DFT-PBEsol run on TaW (P-1), (100) surface, 10.5 Å film finished: work function = 4.00 eV
HISS+SOC run on Hf2Ni2AlSb (I-42d), (010) surface, 10.5 Å film finished: calculated band gap = 0.18 eV